{"formula": "VW3", "sg": "P4/mmm", "xc": "MACE-MPA-0 (machine-learned potential)", "bulk modulus B0 [GPa]": 340}
{"formula": "cubic Mg6GeO8", "sg": "Fm-3m", "xc": "rigid-ion Morse (force field)", "bulk modulus B0 [GPa]": 147}
{"formula": "RbSnS2F", "sg": "P21/m", "xc": "DFT-PBEsol", "bulk modulus B0 [GPa]": 27}
{"formula": "trigonal Al2In4N3Sb3", "sg": "P3m1", "xc": "DFT-PBEsol", "bulk modulus B0 [GPa]": 67}